crystal, space group, system, functional, tensile surface stress averaged over directions [N/m]
(011)-oriented VTa2F12 surface, No. 2, F termination above F and F, r2SCAN+U+rVV10, 0.2
(11-20)-oriented InCdSbTe surface, No. 160, InCdSbTe termination above InCdSbTe, r2SCAN+rVV10, 0.4